Calculated properties

With HSE, we obtain for rhombohedral BiRbTe2 (space group R-3m) a calculated lowest direct bandgap of 1.86 eV, a calculated band-gap energy (incl. SOC) of 0.81 eV and a calculated direct gap Eg,dir with spin-orbit coupling included of 0.93 eV.

Calculations on monoclinic Cr2P3O11 (space group C2/c) with HSE yield a calculated lowest direct bandgap of 0.49 eV.

Calculations on Rb4Ge(P2S6)2 (space group C2/c) with HSE yield a calculated lowest direct bandgap of 3.20 eV and a calculated band-gap energy (incl. SOC) of 3.16 eV. Measurements on Rb4Ge(P2S6)2 (monoclinic) find a band gap of 3.0 eV.

Calculations on trigonal ZrLiCsBr6 (space group P-31c) with r2SCAN+rVV10 yield a calculated lowest direct bandgap of 3.33 eV.